DFT results

the Fe-Co-Ni compound Fe2CoNi4 in I4/mmm was studied in MACE-MPA-0 (machine-learned potential), where its lowest Γ-point phonon frequency excluding acoustic modes (imaginary reported as negative) equals 91.01 cm-1.
SbAlO3 in R3m was studied in hybrid DFT (HSE06), where its bulk modulus equals 112 GPa.
Au substituting for Zn in Fe3ZnC in Pm-3m (1 in 8) was studied in MS1, where its DOS within ~0.4 eV of E_F equals 0.789 states/eV per atom, its spin polarization P close to the Fermi level equals -33.22 % and its largest local magnetic moment (spin contribution) equals 2.355 Bohr magnetons.
the Hf-Fe-Zn compound Hf5Fe4Zn in P4/mmm was studied in DFT-PBEsol (remark: without LO-TO splitting), where its highest optical phonon frequency at Γ equals 241 cm-1.
Within hybrid DFT (HSE06), a P-for-Te substitution (site 2 of 4) in WMo2Se2Te4 in P3m1 (1 out of 28) (remark: doubtful) is found to have a computed largest spacing between adjacent energy levels near the Fermi level of 0.499 eV.
TaFeCo2As2 in Pmc21 was studied in SevenNet-l3i5 (machine-learned potential), where its bulk modulus equals 171 GPa.
Within hybrid DFT (HSE06), a (001) slab of Ti-Rh compound Ti2Rh in Cmcm (10.9 Å slab) is found to have a computed electronic band gap of 0.00 eV. Experimentally, bulk Ti2Rh (phase not stated) has a band gap of 0 eV (a metal, no gap).
A (11-20) slab of Ag-In-Al compound Ag6InAl in R-3 (3.8 Å slab) was studied in DFT (r2SCAN), where its E_vac − E_F equals 4.30 eV.
ZnMoN2 in P63/mmc was studied in SG4, where its one-third of the trace of the high-frequency dielectric tensor equals 14.31 and its orientationally averaged refractive index in the long-wavelength limit equals 3.783.
Within PBEsol+DMFT, TiSn3S6Se2 in R-3m is found to have a largest paramagnetic-state d-shell local moment at long times of 0.053 Bohr magnetons and a max. d-shell μ_inst of 1.394 Bohr magnetons.
Within DFT-PBEsol, strontium tantalum oxide (Sr3Ta2O7) in I4/mmm is found to have a DOS within ~0.4 eV of E_F of 0.218 states/eV per atom.
Within hybrid DFT (HSE06), tin mercury sulfide (SnHgS2) in P-1 (remark: doubtful: it includes the strain energy of another functional's geometry) is found to have a heat of formation of -0.23 eV atom⁻¹.
Within r²SCAN+SOC, titanium rhodium silicide (TiRhSi) in Pnma is found to have a DOS within ~0.4 eV of E_F of 0.692 states/eV per atom.
Within HSEsol, a Ni3Te2Se4(110) slab in C2/m (3.6 Å slab) (remark: doubtful: it includes the strain energy of another functional's geometry) is found to have a surface energy of 0.48 J m⁻².
Within hybrid DFT (HSE06), a (001) slab of aluminum vanadium oxide (Al2VO5) in Cmcm (9.6 Å slab) (remark: doubtful: it includes the strain energy of another functional's geometry) is found to have a surface energy of 0.87 J m⁻².
Within DFT (r2SCAN), a (100) slab of calcium ruthenium rhodium arsenide (CaRuRhAs2) in I-4m2 (8.2 Å slab) is found to have an average nearest-neighbor distance of 2.506 Å, a geometric slab thickness excluding atomic radii of 7.861 Å and a minimum interatomic distance of 2.346 Å.
Within HSE03, Fe5Pt4Pd in P4/mmm is found to have a computed electronic band gap of 0.00 eV.
A (110) slab of Zr-Ag-Zn compound ZrAgZn2 in Fm-3m (6.8 Å slab) was studied in hybrid DFT (HSE06), where its DOS within ~0.2 eV of E_F equals 0.452 states/eV per atom.
Within HISS, a (100) slab of zirconium platinum germanide (Zr2PtGe2) in P4/mbm (13.1 Å slab) is found to have an E_vac − E_F of 3.45 eV.
A neutral As vacancy (site 2 of 5) in In6Ga2P3As5 in P1 (32-atom cell) was studied in BEEF-vdW (remark: doubtful), where its total magnetization of the cell equals 0.223 Bohr magnetons and its largest local magnetic moment (spin contribution) equals 0.027 Bohr magnetons.
A Bi-for-Se substitution in silver indium selenide (AgInSe2) in R-3m (with 7.14% bismuth) was studied in BEEF-vdW, where its DOS within ~0.4 eV of E_F equals 0.345 states/eV per atom.
Within DFT (r2SCAN), a tetragonal YC2(001) slab in I4/mmm (15.4 Å slab) is found to have a surface energy of 1.17 J m⁻².
Within DFT-PBEsol, VTlF2 in R-3m is found to have a DOS within ~0.2 eV of E_F of 0.247 states/eV per atom, a spin polarization P close to the Fermi level of 17.56 %, an elastic constant C11 of 99.94 GPa, an elastic constant C12 of 39.56 GPa, an elastic constant C13 of 10.99 GPa and an elastic constant C33 of 13.40 GPa.
MgSbTe2Br in C2/m was studied in DFT-PBEsol, where its computed electronic band gap equals 1.18 eV.